Crystal & Symmetry & Method & Enthalpy of formation [eV/atom] & experiment \\
\hline
MgO2 & Fm-3m & DFT-PBE & -1.04 & MgO2 (Pa-3): formation enthalpy = -148.9 kcal/mol, or -2.152 eV/atom (298 K) \\
GaAl$_{2}$BN$_{4}$ & P3m1 & DFT-PBEsol & -1.00 & - \\